formula & symmetry & case & theory & remark & result & experimental value \\
\hline
tantalum digermanide & P6_222 & +0.75% biaxial strain in the (0001) plane & DFT (PBEsol) & - & lattice constant a 4.981 Å; unit-cell edge length c 6.722 Å; volumetric mass density 11.25 g/cm³; mean nearest-neighbor separation 2.656 Å; min. Ge–1NN distance 2.651 Å; maximum distance from Ge to its first-shell neighbors 2.897 Å & unstrained TaGe2 (CrSi2 type, P6222): density = 11.392 g/cm³ (X-ray density); unstrained TaGe2 (hexagonal, P6222): a = 4.95, c = 6.74 Å \\
TaRu & Pm-3m & on the lattice of ZrRu & DFT (PBEsol) & - & DOS near E_F (about ±0.2 eV) 1.681 states/eV per atom; elastic stiffness constant C11 68.54 GPa; elastic stiffness constant C12 250.0 GPa; elastic stiffness constant C44 57.47 GPa & - \\
ordered Cd0.25Hg0.75Te & P-4m2 & +1.5% shear strain between [100] and [001] & DFT (PBEsol) & - & mean nearest-neighbor separation 2.815 Å; min. Cd–1NN distance 2.809 Å; maximum distance from Cd to its first-shell neighbors 2.815 Å & - \\
PbSi4C5 & P3m1 & - & DFT (r2SCAN) & doubtful: it includes the strain energy of another functional's geometry & formation enthalpy 0.18 eV atom⁻¹ & - \\
ordered GeHf0.5Ti0.5O3 & P4/mmm & - & DFT (PBEsol) & - & formation enthalpy -2.15 eV atom⁻¹ & - \\
t-zirconium oxide & - & - & hybrid DFT (HSE06) & - & calculated band gap 5.73 eV & band gap = 5.8 eV (tetragonal) \\
TiMo & Cmmm & - & EAM (force field) & doubtful: it relaxed to a cell whose proportions differ from the given one's by over 8% & mean atomic volume 16.5 A^3/atom & - \\
aluminium antimonide & - & +3% biaxial strain in the (001) plane, other dimensions held & DFT (r2SCAN) & - & directional harmonic mean hole mass ⟨1/m_h*⟩⁻¹ 0.171 mₑ; strain energy 19.53 meV per atom; average in-plane stress (tensile positive) 3.342 GPa & unstrained AlSb (F-43m): hole mass = 0.4 m_e \\
AuAlSSe & Pmm2 & - & DFT (LDA) & doubtful: it includes the strain energy of another functional's geometry & formation enthalpy -0.35 eV atom⁻¹ & - \\
CaH2O2 & P-3m1 & +3% biaxial strain in the (0001) plane & PBE+D3(BJ) & - & strain energy 6.883 meV per atom; average in-plane stress (tensile positive) 3.673 GPa & - \\
Ta4Nb2N3 & Cm & - & PET-OMat-S (machine-learned potential) & - & Hill-averaged shear modulus G_H 114.4 GPa; isotropic Young's modulus in the Voigt–Reuss–Hill (VRH) scheme 300.7 GPa; isotropic Poisson ratio (VRH) 0.315; polycrystalline longitudinal elastic wave velocity v_l 5.721 km s⁻¹; polycrystalline transverse sound velocity 2.974 km s⁻¹; Debye temperature Θ_D from the average sound velocity 415.3 K & - \\
KSrCO3F & P-6m2 & - & GLLB-SC & doubtful & directional harmonic mean hole mass ⟨1/m_h*⟩⁻¹ 2.348 mₑ & - \\